Computed values

compound, space group, theory, N_4d(EF) of Rh in states/(eV·Rh atom), N_5d(EF) of Au in states/(eV·Au atom), N_3d(EF) of Zn in states/(eV·Zn atom)
Rh₂Au₂Zn₃, R3̄m, DFT-r2SCAN, 0.32, 0.030, 0.010